According to DFT-r2SCAN, Sr$_{6}$Y$_{2}$Al$_{4}$O$_{15}$ in C2 has a formation energy of -3.35 eV per atom.
At the r2SCAN+rVV10 level, CsRbCa$_{2}$Bi$_{2}$ in P4mm (remark: without LO-TO splitting) shows a highest zone-center phonon of 190 cm⁻¹.
According to DFT-PBEsol, Ni$_{5}$Ge$_{3}$ in C2/c has a plasma energy of 3.5 eV, a root mean square Fermi speed of 0.30 ×10⁶ m/s, a coupling weighted logarithmic mean phonon energy of 14 meV, a coupling weighted root mean square phonon energy of 18 meV, a lambda times mean square phonon energy of 120 meV² and a phonon energy below which half of lambda lies of 14 meV.
According to DFT-r2SCAN, Ba$_{6}$SrZr(BO$_{3}$)$_{6}$ in R$\bar{3}$ (at 300 K) has a lattice thermal conductivity (a) of 1.4 W/(m K), a lattice thermal conductivity (b) of 1.4 W/(m K) and a lattice thermal conductivity (c) of 1.6 W/(m K).
According to r2SCAN+rVV10 and r2SCAN, CuMgInTe3 in Cm (remark: signs depend on the cell's orientation) has a piezoelectric strain coefficient (d11) of 0.9 pC/N, a piezoelectric strain coefficient (d12) of -1.1 pC/N, a piezoelectric strain coefficient (d13) of -0.1 pC/N, a piezoelectric strain coefficient (d15) of -0.1 pC/N, a piezoelectric strain coefficient (d24) of 2.2 pC/N and a piezoelectric strain coefficient (d26) of -3.2 pC/N.
At the HSE06 with spin–orbit coupling level, p-type transport in marcasite-type RuP$_{2}$ in Pnnm shows a Seebeck coefficient at 600 K (doping 1e+18 per cm³) of 604 μV/K, a Seebeck coefficient at 600 K (doping 1e+19 per cm³) of 406 μV/K, a Seebeck coefficient at 600 K (doping 1e+20 per cm³) of 218 μV/K and a Seebeck coefficient at 600 K (doping 1e+21 per cm³) of 92 μV/K.
According to DFT-r2SCAN, DyZn$_{12}$ in I4/mmm has a resistivity at 300 K (a) of 13 μΩ cm and a resistivity at 300 K (c) of 7.0 μΩ cm.
At the DFT-r2SCAN level, BaSr$_{2}$Y$_{6}$O$_{12}$ in P$\bar{6}$ (at 600 K) shows a frequency below which heat is carried in 100 nm grains (50%) of 92 cm-1 and a frequency below which heat is carried in 100 nm grains (90%) of 238 cm-1.